Calculated properties

Q: What does MGGAC give for rhombohedral SrPbF6 (strontium hexafluoroplumbate) (#148) (remark: doubtful)?
A: The hole mass (harmonic mean over directions) is 4.154 m_e.

Q: What does r²SCAN give for monoclinic Tl3InP2Bi2 (#5)?
A: The mean distance from In to its 4 nearest neighbours is 2.748 Å and the mean distance from Tl to its 4 nearest neighbours is 2.806 Å.

Task: estimate the PET-OMAD-S (machine-learned potential) result for cubic Zn4SO3 (#215).
Answer: energy of mixing from ZnS and ZnO in the F-43m structure 70.35 meV/atom

Q: What does LDA give for YRu (P63/mmc)?
A: The formation energy is -0.20 eV/atom.

Q: What does r²SCAN give for CaAuAgSiGe (C2221)?
A: The theoretical band gap is 0.00 eV.

Q: What does GGA-PBEsol give for RbH (R3m) (remark: without LO-TO splitting)?
A: The highest zone-center phonon frequency is 747 cm-1.

Q: What does r²SCAN give for monoclinic V2Pd8NiRu (#12) (+0.8% uniaxial strain parallel to [010])?
A: The lowest optical phonon at the zone centre (negative if imaginary) is -93.73 cm⁻¹.

Task: estimate the GGA-PBEsol result for triclinic Ra3Sr3S2O4 (#2).
Answer: volume 23.7 Å³/atom

Q: What does r2SCAN+rVV10 give for monoclinic Pt2Si2SO5 (#8) (remark: doubtful)?
A: The hole mass (harmonic mean over directions) is 0.708 m_e.

Task: estimate the r2SCANh result for rhombohedral Sb2Se2Te (#160) ([0001] axis strained by -3%, remaining dimensions unchanged).
Answer: theoretical band gap 0.56 eV

Q: What does r²SCAN give for hexagonal BaGaSi (#187)?
A: The lattice constant a is 4.233 Å, the lattice constant c is 5.169 Å, the density is 4.869 g/cm³, the mean distance to the nearest neighbour is 2.815 Å and the mean distance from Ba to its 12 nearest neighbours is 3.557 Å.

Q: What does r²SCAN give for hexagonal RbBeSb (#187) (remark: without LO-TO splitting)?
A: The highest zone-center phonon frequency is 488 cm-1.